Crystal	Space group	Case	Functional	Remark	Result
a-Al2O3 with an OH site density of 7.2 sites/nm²	-	reaction O-H* + IiPr → O* and (IiPr·H)* (IiPr = 1,3-diisopropylimidazol-2-ylidene), lateral cell area 2.22 nm², under 10 Pa of gas	transition-state theory on HSE06-D3(BJ)//r2SCAN+rVV10	r2SCAN+rVV10 missed its lab check on sticking probabilities; no saddle was found; one patch of a glass that a learned potential made; the path is probably at a poor site; the product can fall back, so it assumes a further step that takes 1 s; the slab has a lower form	log10 of the site-normalized net reaction rate in s⁻¹ at 150 °C, with competing channels neglected -1.9; log10 of the site-normalized net reaction rate in s⁻¹ at 250 °C, with competing channels neglected -1.4; log10 of the site-normalized net reaction rate in s⁻¹ at 350 °C, with competing channels neglected -1.2; log10 of the site-normalized net reaction rate in s⁻¹ at 450 °C, with competing channels neglected -1.9
decomposition of surface-bound NH2N to surface-bound NH2 and nitrogen adatom on Mo(111)	-	-	optB88-vdW//rev-vdW-DF2	the same calculation in rev-vdW-DF2 missed its lab check	activation energy from the adsorbed reactant 0.25 eV
amorphous InGaZnO4 surface bearing 6.9 OH groups per nm²	-	reaction O-Sn(OMe)3* + H2O → O-Sn(OH)(OMe)2* + MeOH (co-reactant's ligand exchange; following O-H* + Sn(OMe)4 → O-Sn(OMe)3* + MeOH; the grafted Sn is bonded to one O and one OH of the surface), 1.16 nm² surface cell	HSE06-D3(BJ)//r2SCAN+rVV10	not checked against measurements; one patch of a glass that a learned potential made	adsorption energy before reaction (negative if bound) -0.99 eV; energy of the separated products relative to the separated reactants 0.21 eV; energy of the separated products relative to the separated reactants, at the best site found 0.00 eV; ΔE_rxn from the separated reactants to the adsorbed products, prior to desorption -0.67 eV; desorption energy of the gaseous product 0.89 eV
TiF4 adsorbed on monolayer MoS2 (freestanding)	-	molecular adsorption, coverage 0.72 nm⁻²	RPBE-D3//r2SCAN+rVV10	not checked against measurements	ΔE_ads (negative means binding) -0.28 eV
O vacancy near the interface of monoclinic-phase HfO2(001) on an amorphous SiO2 layer	-	interface 2, depth 4.6 Å into a-SiO2, 2 silicon neighbors	HISS	one site in one model; not converged with the cell's size; the same calculation in HSE06 missed its lab check	(+2/0) charge transition level above the VBM of monoclinic HfO2 2.17 eV
Si0.5Ge0.5(100) with all dimers as OH–Si–Ge–H, alternating in orientation along the row	-	Si atom (in C3H9Si; bonded to 3 C, and to O of the surface) of the adsorbed product of the step O-H* + SiMe3(NMe2) → O-SiMe3* + HNMe2, adsorbed at a surface density of 0.82 × 10¹⁴ per cm²	HSE06 ΔSCF on r2SCAN+rVV10 geometries	its lab check passed, but had no case like this; one random arrangement of the alloy; the product may have lower forms	Si 2p3/2 core-electron binding energy (CEBE) from the adsorbate-free substrate's vacuum level on a scale anchored to one measured line 105.53 eV; XPS chemical shift of Si 2p3/2 from the substrate component 1.79 eV
LuSi (lutetium monosilicide)	#63	Lu on Si's site paired with one Si vacancy	r²SCAN	not checked against measurements	activation volume for migration along the a axis 19.6 Å³; attempt frequency for hops along the a axis (Vineyard theory) 4.0 THz; imaginary mode frequency at the transition state (absolute value), hop along a 1.7 THz
Mo_i in amorphous HfSiO4	-	defect charge +4, energetically preferred site of each cell, arithmetic mean over cells	r²SCAN	this method missed its lab check; a learned potential made the glass	dNN of Mo 1.89 Å
fluorinated wurtzite ZnO(10-10), with 11.9 F per nm²	-	reaction Zn* + 2 F* + Hacnac(g) → Zn vacancy + ZnF(acnac)(g) + HF(g) (acnac = 4-iminopent-2-en-2-olate) at a top Zn atom (originally bonded to 4 F and 1 O), 1.34 nm² cell	ωB97M-V//r2SCAN+rVV10	r2SCAN+rVV10 missed its lab check on which materials etch; the surface is metastable, as it has a lower form	overall energy of reaction per atom etched 2.07 eV
elementary step CH3NH2* → CH3* + NH2* on Al3Sc(111) with mixed Al/Sc termination	-	-	optB88-vdW//rev-vdW-DF2	not checked against measurements	reaction energy with each species adsorbed separately -0.67 eV
MeOH adsorbed on amorphous HfO2 with 6.7 OH per nm²	-	molecular adsorption, coverage 0.84 nm⁻²	r2SCAN+rVV10	one small patch, and a learned potential made the glass	shortest bond from adsorbate O to surface Hf 2.29 Å; shortest H···O hydrogen-bond distance in O-H···O, adsorbate as donor 1.69 Å; maximum change in O–H bond length upon adsorption 0.041 Å; maximum change in C–O bond length upon adsorption 0.009 Å; maximum change in C–H bond length upon adsorption -0.003 Å
(Mg, F) co-doped anatase TiO2 (1 Mg_Ti + 2 F_O in 8 f.u.)	-	lowest-energy configuration found, relaxed at zero stress, space group Cm, ideal anatase axes a ≤ b, single domain, clamped, 0 K	GGA-PBEsol	the same calculation in r2SCAN+rVV10 missed its lab check	differential permittivity along a averaged over fields from −1 to +1 MV/cm 60.2; a-axis polarisation induced by a field of 1 MV/cm in the less polarisable sense 5.12 μC/cm2; energy-storage density W at E = 1 MV/cm (E ∥ a, stiffer sense) 2.48 J/cm³; P(1 MV/cm) − P(0) along a in the softer sense 5.37 μC/cm2; a-axis stored energy density U at 1 MV/cm for the softer polarity 2.65 J/cm³
reaction TaF5* + AlCl2* → TaF4* + AlCl2F* on the Al-terminated Al3Ta(110) surface	-	-	r2SCAN+rVV10//rev-vdW-DF2	this method puts whole depositions too far uphill	reaction energy with each species adsorbed separately -0.85 eV
the gas-phase reaction MoCl5 + Si(CH3)(OSiH3)3 → Mo(CH3)Cl4 + SiCl(OSiH3)3	-	second reactant: a molecular model of a methyl; surface modeled: a low-k organosilicate	ωB97M-V//ωB97X-D3(BJ)	-	ratio of the Eckart tunneling-corrected to the uncorrected rate constant for the highest TS at 100 °C 1; ratio of the Eckart tunneling-corrected to the uncorrected rate constant for the highest TS at 200 °C 1; ratio of the Eckart tunneling-corrected to the uncorrected rate constant for the highest TS at 300 °C 1; ratio of the Eckart tunneling-corrected to the uncorrected rate constant for the highest TS at 400 °C 1
Tl2Au	#140	r2SCAN-optimized geometry	r2SCAN + SOC + Boltzmann transport with a constant relaxation time	the same calculation in r2SCAN missed its lab check on Hall coefficients for a constant mean free path	ordinary RH at 295 K (H ∥ a, low-field limit, negative if electron-like) -2.46 ×10⁻¹⁰ m³/C; ordinary part of the weak-field Hall coefficient at 295 K for H//c (RH < 0 if electron-like) 0.494 ×10⁻¹⁰ m³/C; direction-averaged initial slope dρ_H/dB of the ordinary Hall resistivity at 295 K (negative if electron-like) -1.48 ×10⁻¹⁰ m³/C
structurally amorphous YAl	-	structure obtained by quenching the liquid	LDA on PBEsol geometries	even the perfect host changes shape in PBEsol, so it may not keep this structure; a learned potential made the glass	g(EF) 0.88 states/(eV atom); energy above the Cmcm crystal 0.106 eV/atom